DFT results

RPBE predicts that a neutral copper interstitial (Cuᵢ) in rhombohedral Sb₂Se₃ (35-atom cell, Sb-rich growth conditions) (remark: doubtful: it includes the strain energy of another functional's geometry) has a defect formation energy of 1.21 eV.
RPBE predicts that a neutral Al vacancy (site 2 of 2) in InAl3P4 (I-42m) (32-atom cell, from the pure elements) (remark: doubtful: it includes the strain energy of another functional's geometry) has a defect formation energy of 4.73 eV.
r²SCAN gives the neutral nitrogen vacancy (V_N) in MoRuN₂ (#194) (32-atom supercell, referenced to the pure elements) a defect formation energy of -0.08 eV.
PBEsol gives a neutral Al vacancy (next to 1 Ag and 11 Al) in AgAl6 (C2/m) (28-atom cell, Al-rich) (remark: doubtful) a defect formation energy of 0.73 eV.